Computed values

| compound | symmetry | case | method | lowest zone-center optical phonon frequency (negative if imaginary) [cm-1] |
|---|---|---|---|---|
| BaSr2MgSi2O8 | P-3m1, #164 | - | CAM-B3LYP | 70.18 |
| ordered Ge0.625Si0.375 | Pm, #6 | +3.6% equibiaxial strain in (001) | MACE-MPA-0 (machine-learned potential) | 78.67 |